Calculated properties

Y<sub>2</sub>Ni<sub>2</sub>In (Immm) by r2SCAN meta-GGA → DOS near E<sub>F</sub> (about ±0.2 eV) 0.679 states/eV per atom
NbSiC (P4/nmm) by PBEsol+DMFT → largest persistent d-electron local moment in the paramagnet 0.070 μ_B, maximum short-time (τ = 0) d-shell moment 1.669 μ_B, quasiparticle mass enhancement factor m*/m<sub>b</sub> 1.064
SrLa<sub>2</sub>TiO<sub>6</sub> (R-3) by r2SCANh → calculated direct band gap 4.674 eV
HfTaNb (Imma) by DFT (PBEsol) → average volume per atom 19.3 A^3/atom
Na3H2At (I4/mmm), +2% biaxial strain in the (001) plane by DFT (PBEsol) → elastic strain energy 2.523 meV atom⁻¹, average in-plane normal stress (+ tensile, − compressive) 0.985 GPa
Rb<sub>2</sub>SnMg<sub>2</sub>Te<sub>4</sub> (C2/m) by PET-OMAD-S (machine-learned potential) → G<sub>VRH</sub> 11.82 GPa, aggregate Young's modulus Y (VRH) 29.61 GPa, Poisson's ratio ν<sub>H</sub> in the Hill approximation 0.252, polycrystalline longitudinal sound velocity 2.826 km s⁻¹, polycrystalline transverse sound velocity 1.627 km s⁻¹, Debye temperature from elastic wave velocities 164.3 K
D022 TaAl<sub>3</sub>, biaxially strained by +2% in the (001) plane, cell otherwise fixed by HSE06 hybrid DFT → DOS near E<sub>F</sub> (about ±0.2 eV) 0.110 states/eV per atom, elastic strain energy 13.83 meV atom⁻¹, average in-plane normal stress (+ tensile, − compressive) 6.724 GPa
CdPbS<sub>2</sub> (P4/mmm) by r2SCAN meta-GGA → heat of formation -0.64 eV per atom